DFT results

crystal; case; functional; remark; result
reaction of HF with GeH3–SiH3 (model compound for SiGe) that cleaves the Ge–Si linkage in aqueous solution; adduct-free direct pathway, 1 M etchant, 3 added explicit waters; ωB97M-V/SMD//B3LYP-D4; this method missed its lab check; "electronic complexation energy (reactant complex minus separated reactants) -16.7 kJ mol⁻¹; electronic energy of the transition state relative to the separated reactants (Ge-F forms, Ge-Si breaks and H transfer) 137.9 kJ/mol; relative electronic energy of the product complex (separated reactants set to zero) -24.7 kJ mol⁻¹"
Si–O bond cleavage in SiF3-OSi(OSiH3)3 (a cluster model of SiO2) by HF together with H3O⁺ in aqueous solution; associative reaction path, 1 M etchant as a preformed complex, 3 added explicit waters; ωB97M-V/SMD//B3LYP-D4; this method missed its lab check; "electronic complexation energy (reactant complex minus separated reactants) -38.9 kJ mol⁻¹; ΔE_elec of TS1 (Si–F formation, H transfer) vs. separated reactants -28.9 kJ mol⁻¹; electronic energy of INT1 (adduct) relative to the isolated reactants -69.5 kJ mol⁻¹; electronic energy of TS2 (Si–O bond formation) relative to separated reactants -45.4 kJ mol⁻¹; relative electronic energy of the second intermediate (adduct, separated reactants set to zero) -64.5 kJ mol⁻¹; electronic energy of the third transition state (hydrogen transfer) with respect to the separated reactants -67.8 kJ mol⁻¹"
aqueous oxidation of the Si-H bond of Si(NH2)3-H (a cluster model of hydrogen-rich nitride or polysilazane) by peracetic acid; explicit solvation by 3 extra waters, 1 molar etchant, oxidation in more than one elementary step; ωB97M-V/SMD//B3LYP-D4; this method missed its lab check; "electronic complexation energy (reactant complex minus separated reactants) -45.2 kJ mol⁻¹; electronic energy of the intermediate (IM, adduct) relative to the separated-reactant asymptote -97.1 kJ mol⁻¹; electronic energy of the second transition state relative to the separated reactants (H-O forms, Si-H breaks and O-O breaks) -32.0 kJ/mol; relative electronic energy of the product complex (separated reactants set to zero) -610.2 kJ mol⁻¹"
reaction of HF with Ga(OH)2(H2O)–SbH2 (model compound for GaSb) that cleaves the Ga–Sb linkage in aqueous solution; 3 added explicit waters, c(etchant) = 1 mol/L, via initial addition of the new group to the metal; ωB97M-V/SMD//B3LYP-D4; "this method missed its lab check; includes the metal's uptake of water; the metal may hold too few waters"; "electronic complexation energy (reactant complex minus separated reactants) -72.8 kJ mol⁻¹; electronic energy of the first transition state relative to the separated reactants (Ga-F forms, Ga-O breaks and 3 H transfers) -26.9 kJ/mol; electronic energy of the first intermediate (bond intact, new non-water ligand on the metal) relative to the separated reactants -92.2 kJ mol⁻¹; electronic energy of TS2 (Ga-Sb bond cleavage) relative to the separated reactants 9.7 kJ mol⁻¹; electronic energy of the second intermediate relative to the separated reactants (with the bond broken and a new group other than water on the metal) 10.1 kJ/mol; electronic energy of the third transition state (hydrogen transfer) with respect to the separated reactants 26.8 kJ mol⁻¹"